{"compound": "surface reaction CH₂CNHCH₂_ads → CH₂CNHCH_ads + H_ads on single-crystal Ru(0001)", "method": "harmonic transition-state theory on RPBE//rev-vdW-DF2", "log10 of the forward rate constant in s⁻¹ (200 °C)": 8.4, "log10 of the forward rate constant in s⁻¹ (300 °C)": 9.2, "log10 of the forward rate constant in s⁻¹ (400 °C)": 9.8, "log10 of the backward rate constant in s⁻¹ (300 °C, per site at unit coverages)": 7.6}
{"compound": "surface reaction CH₂C_ads → CHC_ads + H_ads on single-crystal Mo(110)", "method": "harmonic transition-state theory on optB88-vdW//rev-vdW-DF2", "remark": "the same calculation in rev-vdW-DF2 missed its lab check on barriers; the saddle is mainly another motion than the bond's breaking", "log10 of the forward rate constant in s⁻¹ (200 °C)": 11.4, "log10 of the forward rate constant in s⁻¹ (300 °C)": 11.6, "log10 of the forward rate constant in s⁻¹ (400 °C)": 11.7, "log10 of the backward rate constant in s⁻¹ (300 °C, per site at unit coverages)": 3.3}